Calculated properties

With r2SCAN meta-GGA, we obtain for YGaI₂Cl₂ [P-1] ((001) biaxial strain, ε = -1%) a calculated band gap of 1.93 eV.

With r2SCAN+D3(BJ)-ATM, we obtain for C3H8ClNO4 [P21/c] (at 4 GPa) a calculated band gap of 7.12 eV.

With r2SCAN+D3(BJ), we obtain for Ni3GeSe2 [P63/mmc] (on the lattice of Ni3GeTe2) a calculated band gap of 0.00 eV.

Calculations on the yttrium indium aluminum nitride Y₃InAlN₅ [R3m] (in the Sc₃InAlN₅ lattice) with DFT (PBEsol) yield a calculated band gap of 0.61 eV.

Calculations on titanium triselenide [Cmcm] with rev-vdW-DF2 yield a calculated band gap of 0.00 eV.

With HSE06 hybrid DFT, we obtain for Co₇Ga intermetallic [I4/mmm] a calculated band gap of 0.00 eV.

Calculations on the tungsten telluride W₃Te₄ [P6₃/m] with r2SCAN+SOC yield a calculated band gap of 0.00 eV.

With HSE06 hybrid DFT, we obtain for IrNiCu₂Ag₃ intermetallic [Cm] a calculated band gap of 0.00 eV.

Calculations on the copper magnesium chloride Cu₂MgCl₄ [Aem2] with HSE06 hybrid DFT yield a calculated band gap of 2.91 eV.

Calculations on the magnesium lead oxide MgPb₅O₆ [P4mm] (3 GPa) with PBE0@PBE yield a calculated band gap of 2.41 eV.

Calculations on the strontium manganese tungsten oxide SrMnWO₆ [P312] with r2SCAN meta-GGA yield a calculated band gap of 2.40 eV.

With DFT (PBEsol), we obtain for Mg₂AsBiO₆ [R3] (in the Mg₂ScBiO₆ lattice) a calculated band gap of 2.41 eV.

Calculations on the strontium copper oxide Sr₂Cu₂O₅ [Pbam] (uniaxially strained by -3% along [001]) with HSE06 hybrid DFT (remark: doubtful) yield a calculated band gap of 0.84 eV.

With HSE06 hybrid DFT, we obtain for Li₅Co₂S₄Br [Imm2] a calculated band gap of 3.10 eV.

Calculations on Sc2Si4O11 [P-1] (-1.6% uniaxial strain along [100]) with GW (G0W0 from HSE06) yield a calculated band gap of 7.65 eV.

With GLLB-SC, we obtain for Zn₄O₃S [I-42m] (uniaxially strained by +1.6% along [110]) a calculated band gap of 2.18 eV.